Calculated properties

Task: estimate the r²SCAN result for Ag diffusion along the coincidence interface of Cu(111) with Si-terminated 3C-SiC(111) (matched at 13:9 surface cells, rotated by 13.9°, SiC strained by -1.4% and -1.4%) (remark: this method missed its lab check; an idealized interface).
Answer: energy of the substitutional Ag above the most stable state of Ag there 0.00 eV and energy of the pair of substitutional Ag and a vacancy on Cu sites above the most stable state of Ag there 0.81 eV

Q: What does r²SCAN give for Ag diffusing along a symmetric Σ5 (310)[001] tilt boundary in BCC molybdenum (remark: this method missed its lab check)?
A: The energy of the substitutional Ag above the most stable state of Ag there is 0.00 eV and the energy of the Ag interstitial or interstitialcy above the most stable state of Ag there is 1.88 eV.